amorphous Ge17As10Te73
functional: r2SCAN+rVV10
remark: a learned potential made the glass
density ρ: 5.394 g/cm³
Young's modulus (Y): 18.6 GPa
average coordination number: 2.49
bond length (mean): 2.687 Å
formation energy per atom: 0.0874 eV atom⁻¹

amorphous Si50La34P16 oxide
functional: r2SCAN with HSE06's shift
remark: a learned potential made the glass
real part of the refractive index at 633 nm: 1.703